First-principles data

1. α-quartz SiO2(0001) with 9.7 geminal silanols per nm², etch step (*O)SiF3 + HBr(g) → *OH + SiBrF3(g) (HBr breaking the last Si-O back bond; once the site has reacted with 1 HF), 1.44 nm² cell: r2SCAN+rVV10 (remark: charges from the smooth valence density) Bader charge on the reacting O in the TS -1.57 e, Bader charge on the reacting Si in the TS 3.22 e, Bader charge on the reacting Br in the TS -0.66 e, Bader charge on the reacting H in the TS 0.69 e